First-principles data

In3AlSb4 (I-42m, #121), native In interstitial, at the chemical potential limit most favorable to the defect / r2SCAN+rVV10 with HSE06 band edges (remark: further charges may be stable) / defect formation energy of the +2 charge state for EF at the valence band edge 1.60 eV / defect formation energy of the +1 charge state for EF at the valence band edge 1.40 eV / defect formation energy of the 0 charge state for EF at the valence band edge 2.23 eV
SiGe (F-43m, #216), interstitial Pt diffusion, ordered zinc-blende, charge state 0 / r2SCAN / 3D migration energy barrier Em 0.56 eV
Aurivillius-phase calcium bismuth tantalate (Cmc2_1, #36), vacancy on the O sublattice, 4a site at (0, 0.33, 0.43) / r2SCAN with HSE06 band edges (remark: further charges may be stable) / (2+/+) level relative to the valence band maximum 3.69 eV / (2+/+) level's depth below the conduction band minimum 0.56 eV / (+/0) level relative to the valence band maximum 4.02 eV / (+/0) level's depth below the conduction band minimum 0.23 eV
MgGa2SiN4 (110) surface (I-42m, #121), N termination above 2 Ga, from the bulk band edges / HSE06 / E_vac − E_CBM 2.83 eV